Calculated properties

r2SCAN+rVV10 gives amorphous Si50B22Y18Al10 oxide (remark: a learned potential made the glass) an electronic dielectric constant of 2.52 and a static dielectric constant of 7.00.
r2SCAN+rVV10 predicts that Ti-Zr-O glass (cation ratio Ti:Zr = 85:15) (remark: a learned potential made the glass) has an electronic dielectric constant of 5.61 and a static dielectric constant of 32.3.
r2SCAN+rVV10 predicts that amorphous Hf50Nb37Ta13 oxide (remark: a learned potential made the glass) has an electronic dielectric constant of 4.25 and a static dielectric constant of 17.8.
r2SCAN+rVV10 predicts that amorphous (ZnO)0.409(In2O3)0.136(SnO2)0.25(MgO)0.205 (remark: a learned potential made the glass) has an electronic dielectric constant of 4.06 and a static dielectric constant of 14.1.
r2SCAN+rVV10 predicts that amorphous Ge15As35Se50 (remark: a learned potential made the glass) has an electronic dielectric constant of 8.30 and a static dielectric constant of 11.3.
r2SCAN+rVV10 gives amorphous Si65Na22Ba13 oxide (remark: a learned potential made the glass) an electronic dielectric constant of 2.35 and a static dielectric constant of 6.32.
r2SCAN+rVV10 predicts that amorphous Si53Mg39B8 oxynitride with 27% N (remark: a learned potential made the glass) has an electronic dielectric constant of 2.90 and a static dielectric constant of 7.59.
r2SCAN+rVV10 gives amorphous In56Zn28Al16 oxide (remark: a learned potential made the glass) an electronic dielectric constant of 4.18 and a static dielectric constant of 18.1.
r2SCAN+rVV10 gives amorphous (Ta2O5)0.71(Bi2O3)0.29 (remark: a learned potential made the glass) an electronic dielectric constant of 4.61 and a static dielectric constant of 26.2.
r2SCAN+rVV10 gives amorphous (HfO2)0.335(TiO2)0.292(ZrO2)0.292(Y2O3)0.081 (remark: a learned potential made the glass) an electronic dielectric constant of 4.66 and a static dielectric constant of 24.8.
r2SCAN+rVV10 gives amorphous Hf0.68Ba0.19Al0.13O1.042N0.468 (remark: a learned potential made the glass) an electronic dielectric constant of 4.57 and a static dielectric constant of 17.3.
r2SCAN+rVV10 gives amorphous Hf48Y20Al17La15 oxynitride with 50% N (remark: a learned potential made the glass) an electronic dielectric constant of 5.29 and a static dielectric constant of 20.9.
r2SCAN+rVV10 predicts that amorphous Al53Si29B18 oxide (remark: a learned potential made the glass) has an electronic dielectric constant of 2.45 and a static dielectric constant of 5.66.
r2SCAN+rVV10 predicts that amorphous (SnO2)0.56(ZnO)0.38(ZrO2)0.06 (remark: a learned potential made the glass) has an electronic dielectric constant of 4.31 and a static dielectric constant of 15.7.
r2SCAN+rVV10 gives amorphous Hf58Sr29Al7Zr6 oxide (remark: a learned potential made the glass) an electronic dielectric constant of 3.81 and a static dielectric constant of 16.2.
r2SCAN+rVV10 gives amorphous Al0.73Hf0.27O1.251N0.256 (remark: a learned potential made the glass) an electronic dielectric constant of 3.61 and a static dielectric constant of 12.7.
r2SCAN+rVV10 predicts that amorphous Si69La21Al10 oxynitride with 50% N (remark: a learned potential made the glass) has an electronic dielectric constant of 3.68 and a static dielectric constant of 11.6.
r2SCAN+rVV10 gives amorphous (SiO2)0.639(B2O3)0.231(P2O5)0.129 (remark: a learned potential made the glass) an electronic dielectric constant of 2.16 and a static dielectric constant of 3.93.
r2SCAN+rVV10 predicts that amorphous (ZrO2)0.51(TiO2)0.49 (remark: a learned potential made the glass) has an electronic dielectric constant of 5.19 and a static dielectric constant of 27.2.
r2SCAN+rVV10 predicts that amorphous (Y2O3)0.333(SiO2)0.387(ZrO2)0.28 (remark: a learned potential made the glass) has an electronic dielectric constant of 3.57 and a static dielectric constant of 15.1.
r2SCAN+rVV10 gives amorphous As19Se37S44 (remark: a learned potential made the glass) an electronic dielectric constant of 6.18 and a static dielectric constant of 7.61.
r2SCAN+rVV10 predicts that amorphous 49.3PbO-50.7SiO2 (mol%) (remark: a learned potential made the glass) has an electronic dielectric constant of 3.52 and a static dielectric constant of 13.0.
r2SCAN+rVV10 gives amorphous Sb40P9Se51 (remark: a learned potential made the glass) an electronic dielectric constant of 12.1 and a static dielectric constant of 31.8.
r2SCAN+rVV10 predicts that amorphous (TiO2)0.83(PbO)0.17 (remark: a learned potential made the glass) has an electronic dielectric constant of 5.42 and a static dielectric constant of 31.0.
r2SCAN+rVV10 predicts that amorphous Ge35As33Se32 (remark: a learned potential made the glass) has an electronic dielectric constant of 12.2 and a static dielectric constant of 20.0.
r2SCAN+rVV10 gives amorphous Si83B17 oxynitride with 26% N (remark: a learned potential made the glass) an electronic dielectric constant of 2.59 and a static dielectric constant of 4.80.
r2SCAN+rVV10 gives amorphous (HfO2)0.753(Al2O3)0.124(TiO2)0.124 (remark: a learned potential made the glass) an electronic dielectric constant of 4.21 and a static dielectric constant of 17.6.
r2SCAN+rVV10 predicts that amorphous Hf42Ti31Ta27 oxide (remark: a learned potential made the glass) has an electronic dielectric constant of 4.76 and a static dielectric constant of 21.8.
r2SCAN+rVV10 gives amorphous (Al2O3)0.195(HfO2)0.376(Y2O3)0.148(ZrO2)0.282 (remark: a learned potential made the glass) an electronic dielectric constant of 4.01 and a static dielectric constant of 18.0.
r2SCAN+rVV10 predicts that amorphous Ti47La20Al18Nb15 oxide (remark: a learned potential made the glass) has an electronic dielectric constant of 4.48 and a static dielectric constant of 21.5.
r2SCAN+rVV10 predicts that amorphous Ge30Se70 (at.%) (remark: a learned potential made the glass) has an electronic dielectric constant of 5.95 and a static dielectric constant of 8.04.
r2SCAN+rVV10 gives amorphous (ZrO2)0.438(HfO2)0.26(TiO2)0.26(Ta2O5)0.042 (remark: a learned potential made the glass) an electronic dielectric constant of 4.68 and a static dielectric constant of 21.6.